First-principles data

formula	space group	case	theory	remark	result
4H-SiC	P63mc	Cu on Si's site, 4H polytype, charge -3, on the Si site with 4 C at 1.89 to 1.90 Å, atom: C with 3 Si at 1.80 Å and 1 Cu at 2.04 Å, 2.0 Å from the defect	r²SCAN ΔSCF	such values missed their lab check	C 1s BE shift referenced to the same crystallographic site in the pristine host -2.41 eV; C 1s BE shift referenced to the mean over C sites in the pristine host -2.38 eV; initial-state component of the carbon 1s XPS chemical shift, referenced to the same crystallographic site in the defect-free host -2.31 eV; core-hole screening component of the carbon 1s XPS chemical shift vs. the same crystallographic site in the defect-free crystal -0.10 eV
the reaction CH3CH(CH3)OH* → CH3CH(CH2)OH* + H* on Rh(111) precovered with 1.9 (MeCp) per nm²	-	1.57 nm² cell	r²SCAN+rVV10//rev-vdW-DF2	the same calculation in rev-vdW-DF2 missed its lab check on clean surfaces' barriers; the slab's lower magnetic state isn't used	energy barrier for the surface reaction from the adsorbed initial state 0.65 eV
hydroxylated β-Ga<sub>2</sub>O<sub>3</sub>(010) at a terminal OH coverage of 5.8 nm⁻² and a bridging OH coverage of 5.8 nm⁻²	-	C atom (in C4H10GaO; bonded to 2 H, O and C) of the adsorbed product of the step O-GaEt2* + N2O → O-GaEt(OEt)* + N2 (earlier: GaEt3 binds at O-H and loses Et as C2H6), adsorbed at a surface density of 0.73 × 10¹⁴ per cm²	r²SCAN+rVV10	the product may have lower forms	d(C–H) 1.09 Å; d(C–O) 1.45 Å; bond distance R(C–C) 1.51 Å; height above the topmost non-hydrogen atom of the adsorbate-free surface 0.9 Å
fourth transition state in the aqueous cleavage of the Si-O bond of Si(OH)3-OAs(OH)2 (a cluster model of arsenic-doped oxide) by HF with HCl	-	3 further explicit waters, etchant at 1 mol/L, its parts already together, associative path; at this point: Si-O breaks	ωB97M-V/SMD//B3LYP-D4	-	Wiberg bond order between the central Si and the leaving O 0.18; intrinsic atomic orbital (IAO) charge on the Si center 1.97 e; IAO charge on the leaving O -0.80 e
RhAl	Pm-3m, cubic	vacancy-mediated Na diffusion, replacing rhodium, with a rhodium-site vacancy as its partner	PBEsol on r²SCAN geometries	the same calculation in r2SCAN missed its lab check; an upper bound	E<sub>a</sub> for diffusion at constant c<sub>v</sub> 3.37 eV
5-atom Mg nucleus on an Ir(111) substrate	-	prior to any reaction with the substrate	PBEsol	the same calculation in r2SCAN+rVV10 missed its lab check	ΔE(upright or heaped − flat-lying) 1.22 eV
monoclinic HfO2	P21/c	Mg on Hf's site next to S on O's site, charge +1, spin 1/2, on the O site with 3 Hf at a mean 2.08 Å, about C1 symmetry, nucleus: Mg with 6 O at 2.00 to 2.47 Å and 1 S at 2.43 Å, part of the defect, 2.43 Å from the atom with the most spin	r²SCAN on HSE06 geometries	this charge is never the stable one; the sign means little, as η is near 1	e²qQ/h for ²⁵Mg -7.98 MHz
near-interface V_S–H defect in an a-HfO<sub>2</sub>/ML WS<sub>2</sub> stack	-	1.5 Å from interface 1 in monolayer WS<sub>2</sub>	r²SCAN+rVV10	one site in one model; the passivant doesn't stay bonded at the defect; its depth differs with its charge; not checked against measurements	passivation reaction energy (exothermic negative), exchanging atoms with H<sub>2</sub> gas molecules, Fermi level at mid-gap of monolayer WS<sub>2</sub> -0.96 eV